Simulation summary

| Formula | Space group | Case | Functional | Calculated lowest direct band-gap energy E_dir [eV] |
|---|---|---|---|---|
| ordered Ge0.75Si0.25 | P3m1, trigonal | (0001) biaxial strain, ε = +2% | N12-SX | 0.454 |
| Ti2PtNiGe2 | R3m | - | GW (G₀W₀@r2SCAN) | 1.588 |
| RbMgAgTe2 | I-4m2 | - | DD-r2SCANH | 3.018 |
| LiNbO3-type zinc metagermanate | - | - | DD-r2SCANH | 4.709 |